DFT results

## monoclinic K₂Ni(C₄O₂S₂)₂·2H₂O (space group #14)
r2SCAN+rVV10 results
electron density of states mass: 12 m_e
effective density of conduction states at 300 K: 1.1e+21 per cm³
distance to the next conduction band: 0.00 eV
hole mass: 4.7 m_e
hole density of states mass: 4.3 m_e
effective density of valence states at 300 K: 2.3e+20 per cm³

## monoclinic Y₂NiTiO₆ (space group #14)
r2SCAN+U results
electron density of states mass: 5.0 m_e
effective density of conduction states at 300 K: 2.8e+20 per cm³
distance to the next conduction band of its spin: 0.04 eV
hole mass: 11 m_e
hole density of states mass: 12 m_e
effective density of valence states at 300 K: 1.1e+21 per cm³

## rhombohedral BaTcF₆ (space group #148)
r2SCAN meta-GGA results
electron density of states mass: 9.0 m_e
effective density of conduction states at 300 K: 6.7e+20 per cm³
distance to the next conduction band of its spin: 0.02 eV
distance to the conduction bottom of the other spin: 1.42 eV
hole mass: 17 m_e
hole density of states mass: 22 m_e

## AgCoPO4 (space group P-1)
r2SCAN+U results
electron density of states mass: 0.56 m_e
effective density of conduction states at 300 K: 1e+19 per cm³
distance to the next conduction band of its spin: 0.70 eV
hole mass: 4.1 m_e
hole density of states mass: 4.3 m_e
effective density of valence states at 300 K: 2.2e+20 per cm³

## rhombohedral K₃NaVBr₆ (space group #166)
r2SCAN+U+rVV10 results
electron density of states mass: 0.42 m_e
effective density of conduction states at 300 K: 6.9e+18 per cm³
distance to the next conduction band of its spin: 0.09 eV
hole density of states mass: 16 m_e
effective density of valence states at 300 K: 1.6e+21 per cm³
distance to the next valence band of its spin: 0.00 eV

## monoclinic KErP₂S₇ (space group #14)
r2SCAN meta-GGA results
electron density of states mass: 5.6 m_e
effective density of conduction states at 300 K: 3.3e+20 per cm³
distance to the next conduction band: 0.00 eV
hole mass: 4.1 m_e
hole density of states mass: 5.5 m_e
effective density of valence states at 300 K: 3.2e+20 per cm³

## monoclinic RbK₂PuBr₆ (space group #14)
r2SCAN+rVV10 results
electron density of states mass: 24 m_e
effective density of conduction states at 300 K: 2.9e+21 per cm³
distance to the next conduction band of its spin: 0.00 eV
distance to the conduction bottom of the other spin: 1.66 eV
hole density of states mass: 22 m_e
effective density of valence states at 300 K: 2.6e+21 per cm³

## triclinic KLi₃PbO₄ (space group #2)
r2SCAN meta-GGA results
electron density of states mass: 0.53 m_e
effective density of conduction states at 300 K: 9.8e+18 per cm³
distance to the next conduction band: 1.34 eV
hole mass: 5.2 m_e
hole density of states mass: 11 m_e
effective density of valence states at 300 K: 8.6e+20 per cm³